Computed values

Pt4IrMg5 (P4/mmm, tetragonal); r2SCAN; bandwidth of hyperbolic dispersion: 0.00 eV; average interband ε₂ between 800 and 2500 nm: 40
Sr2Au3Zn4Bi (P-4m2); r2SCAN; bandwidth of hyperbolic dispersion: 0.00 eV; average interband ε₂ between 800 and 2500 nm: 40
AlAuLa2 (P21/m, monoclinic); r2SCAN; bandwidth of hyperbolic dispersion: 0.00 eV; average interband ε₂ between 800 and 2500 nm: 36
Sr3In9Sn2 (Immm); r2SCAN; bandwidth of hyperbolic dispersion: 0.00 eV; average interband ε₂ between 800 and 2500 nm: 53
tetragonal Ni3P; r2SCAN; bandwidth of hyperbolic dispersion: 0.00 eV; average interband ε₂ between 800 and 2500 nm: 40
GaZn2Ba (R-3m, rhombohedral); r2SCAN; bandwidth of hyperbolic dispersion: 0.00 eV; average interband ε₂ between 800 and 2500 nm: 25
Pt2Y5Sb (I4/mcm, tetragonal); r2SCAN; bandwidth of hyperbolic dispersion: 0.00 eV; average interband ε₂ between 800 and 2500 nm: 35
Ga4In3Zn2 (P-1, triclinic); r2SCAN; bandwidth of hyperbolic dispersion: 0.00 eV; average interband ε₂ between 800 and 2500 nm: 53
InZnPdRh (Pmmm, orthorhombic); r2SCAN; bandwidth of hyperbolic dispersion: 0.00 eV; average interband ε₂ between 800 and 2500 nm: 31
Sn3ZnAg4Sr2 (P-4m2, tetragonal); r2SCAN; bandwidth of hyperbolic dispersion: 0.00 eV; average interband ε₂ between 800 and 2500 nm: 32
Ni6Sb (R-3m, rhombohedral); r2SCAN; bandwidth of hyperbolic dispersion: 0.00 eV; average interband ε₂ between 800 and 2500 nm: 42
Pd2Rh3La (P6/mmm, hexagonal); r2SCAN; bandwidth of hyperbolic dispersion: 0.00 eV; average interband ε₂ between 800 and 2500 nm: 48
Ag3Y (Pmmn, orthorhombic); r2SCAN; bandwidth of hyperbolic dispersion: 0.00 eV; average interband ε₂ between 800 and 2500 nm: 38
Cu2PtBa (R3m, rhombohedral); r2SCAN; bandwidth of hyperbolic dispersion: 0.00 eV; average interband ε₂ between 800 and 2500 nm: 19
Al3Ir2NiY3 (P-62m, hexagonal); r2SCAN; bandwidth of hyperbolic dispersion: 0.00 eV; average interband ε₂ between 800 and 2500 nm: 41
AgZr3N (Cmcm, orthorhombic); r2SCAN; bandwidth of hyperbolic dispersion: 0.00 eV; average interband ε₂ between 800 and 2500 nm: 29
Sn3PdRh4La2 (P-4m2, tetragonal); r2SCAN; bandwidth of hyperbolic dispersion: 0.00 eV; average interband ε₂ between 800 and 2500 nm: 41
CaRhZnSi2 (I-4m2); r2SCAN; bandwidth of hyperbolic dispersion: 0.00 eV; average interband ε₂ between 800 and 2500 nm: 30
PtMg3Sr (P21/m, monoclinic); r2SCAN; bandwidth of hyperbolic dispersion: 0.00 eV; average interband ε₂ between 800 and 2500 nm: 43
ZnSc6P2S3 (C2/m, monoclinic); r2SCAN; bandwidth of hyperbolic dispersion: 0.00 eV; average interband ε₂ between 800 and 2500 nm: 27
Zn2Pd3Ba3 (Cmcm, orthorhombic); r2SCAN; bandwidth of hyperbolic dispersion: 0.00 eV; average interband ε₂ between 800 and 2500 nm: 32
In2ScBa (P4/mmm, tetragonal); r2SCAN; bandwidth of hyperbolic dispersion: 0.00 eV; average interband ε₂ between 800 and 2500 nm: 17
LaTcSiN (P4/nmm); r2SCAN; bandwidth of hyperbolic dispersion: 0.17 eV; average interband ε₂ between 800 and 2500 nm: 13
Au2Pd3Ac (P6/mmm, hexagonal); r2SCAN; bandwidth of hyperbolic dispersion: 0.00 eV; average interband ε₂ between 800 and 2500 nm: 26
Ga6PtY (P4/mmm, tetragonal); r2SCAN; bandwidth of hyperbolic dispersion: 0.00 eV; average interband ε₂ between 800 and 2500 nm: 41
AuPt2Mg4 (R-3m, rhombohedral); r2SCAN; bandwidth of hyperbolic dispersion: 0.00 eV; average interband ε₂ between 800 and 2500 nm: 36
GaZn2Ag (Imm2, orthorhombic); r2SCAN; bandwidth of hyperbolic dispersion: 0.00 eV; average interband ε₂ between 800 and 2500 nm: 68
Sn6MgLa (P4/mmm, tetragonal); r2SCAN; bandwidth of hyperbolic dispersion: 0.00 eV; average interband ε₂ between 800 and 2500 nm: 77
Rh6Y5Ca (Immm, orthorhombic); r2SCAN; bandwidth of hyperbolic dispersion: 0.00 eV; average interband ε₂ between 800 and 2500 nm: 30
AuPt3Sc4 (R-3m, rhombohedral); r2SCAN; bandwidth of hyperbolic dispersion: 0.00 eV; average interband ε₂ between 800 and 2500 nm: 18
NbLa2BaN4 (Cmcm, orthorhombic); r2SCAN; bandwidth of hyperbolic dispersion: 0.00 eV; average interband ε₂ between 800 and 2500 nm: 6.6
GaPdTm (Pnma, orthorhombic); r2SCAN; bandwidth of hyperbolic dispersion: 0.00 eV; average interband ε₂ between 800 and 2500 nm: 40